DFT results

## hexagonal Li6AsBi [No. 187]
DFT-HSE06 results
formation energy per atom: -0.7 eV/atom

## cubic HfRuTe [No. 216]
WC results
formation energy per atom: -0.6 eV/atom

## rhombohedral AlB3N3As [No. 160]
MACE-MPA-0 (machine-learned potential) results
formation energy per atom: -0.5 eV/atom

## tetragonal Co2VSi2 [No. 139]
DFT-HSE06 results
formation energy per atom: -0.2 eV/atom

## AgInTe2O8 [C2/m]
rSCAN results
remark: doubtful: it includes the strain energy of another functional's geometry
formation energy per atom: -1.0 eV/atom

## tetragonal Pt2AuAl [No. 123]
DFT-PBEsol results
formation energy per atom: -0.6 eV/atom

## monoclinic CaTl2Br4 [No. 12]
DFT-PBEsol results
formation energy per atom: -1.4 eV/atom

## tetragonal SrCaLa4C2Sn2 [No. 139]
PET-OMAD-S (machine-learned potential) results
formation energy per atom: -0.4 eV/atom

## orthorhombic Ag2FeBr4 [No. 65]
DFT-PBEsol results
formation energy per atom: -0.4 eV/atom

## orthorhombic InAlBP3 [No. 31]
SCAN results
remark: doubtful: it includes the strain energy of another functional's geometry
formation energy per atom: -0.3 eV/atom

## cubic WRu2Cu [No. 225]
r2SCAN+SOC results
formation energy per atom: 0.1 eV/atom

## trigonal Si2GeSSe5 [No. 156]
r2SCAN+rVV10 results
formation energy per atom: -0.3 eV/atom

## cubic Hf3InB [No. 221]
optB88-vdW results
formation energy per atom: -0.4 eV/atom

## tetragonal Ca2SnSiAs4 [No. 82]
r2SCAN+SOC results
remark: doubtful: it includes the strain energy of another functional's geometry
formation energy per atom: -0.7 eV/atom

## monoclinic Tl2AsPF8 [No. 5]
SCAN+rVV10 results
remark: doubtful: it includes the strain energy of another functional's geometry
formation energy per atom: -2.2 eV/atom

## ZrSi5N8 [F-43m]
DFT-HSE06 results
formation energy per atom: -1.0 eV/atom

## tetragonal HfPtNiSi2 [No. 119]
DFT-r2SCAN results
formation energy per atom: -0.8 eV/atom

## tetragonal CsNaZnS2 [No. 119]
DFT-r2SCAN results
formation energy per atom: -1.1 eV/atom

## NbZrTa2Si2 [I4mm]
DFT-r2SCAN results
formation energy per atom: -0.6 eV/atom

## cubic ordered Mg1.5Zn0.5Si [No. 224]
BEEF-vdW results
formation energy per atom: -0.1 eV/atom

## NaLi5Cl3Br3 [P1]
PET-OMAD-S (machine-learned potential) results
formation energy per atom: -1.7 eV/atom

## orthorhombic HfV2C2 [No. 71]
DFT (LDA) results
formation energy per atom: -0.7 eV/atom

## stannite Cu2HgSiTe4 [I-42m]
PET-OMAD-S (machine-learned potential) results
formation energy per atom: -0.1 eV/atom

## trigonal Cu2Al3 [No. 164]
r2SCAN-L results
formation energy per atom: -0.2 eV/atom